crystal & case & functional & remark & result \\
\hline
AlClI adsorbed on CoAl(110) exposing both Al and Co atoms & - & rev-vdW-DF2 & a bond is so stretched that an adsorbate may be little more than its pieces; some starts fell apart, so it may be short-lived & shortest bond from adsorbate Al to surface Co 2.23 Å; shortest bond from adsorbate Al to surface Al 2.81 Å; shortest bond from adsorbate I to surface Co 2.57 Å; shortest bond from adsorbate I to surface Al 3.04 Å; Al-Cl bond length within the adsorbate 2.11 Å \\
amorphous MoO$_{3}$ with an OH density of 4.1 nm⁻², as a model of native Mo oxide & reaction O-H* + HfI4 → O-HfI3* + HI, lateral cell area: 1.46 nm² & HSE06-D3(BJ)//r2SCAN+rVV10 & r2SCAN+rVV10 missed its lab check on barriers; includes a rearrangement of the surface; one patch of a glass that a learned potential made & activation barrier (from the adsorbed state) 0.51 eV \\
reaction NiO(dmap)* → Ni(dmap)* + O* on Ni(111) & dmap: 1-dimethylamino-2-propoxide & r2SCAN+rVV10//rev-vdW-DF2 & this method puts whole depositions too far uphill & reaction energy (each species adsorbed separately) 0.26 eV \\
the reaction SiH4* → SiH3* + H* on Mo(110) precovered with 3.6 Br per nm² & 1.12 nm² cell & optB88-vdW//rev-vdW-DF2 & the same calculation in rev-vdW-DF2 missed its lab check on clean surfaces' barriers & energy of the transition state relative to the gas-phase reactant -1.94 eV \\